Task: estimate the DFT (PBE) result for SnSi2CGe2 (11-20) in P3m1 (slab thickness = 7.5 Å).
Answer: electron affinity 4.56 eV

Q: What does PBE+D3(BJ) give for a neutral Se vacancy (next to 3 Ta) in VTaSe4 in P-6m2 (24-atom cell)?
A: The mean outward shift of the defect site's first shell of neighbours is 0.195 Å and the largest shift of a host atom is 0.366 Å.

Task: estimate the DFT (PBE) result for the V_{Sc}× defect (site 1 of 2) in Sc4AlN5 in C2/m (30 atoms/cell).
Answer: mean outward shift of the defect site's first shell of neighbours 0.139 Å and largest shift of a host atom 0.227 Å

Q: What does r2SCAN meta-GGA give for a neutral In-on-Al antisite (site 1 of 2) in In2GaAl2P5 in Cm (30-atom cell, from the pure elements)?
A: The formation energy is 0.70 eV.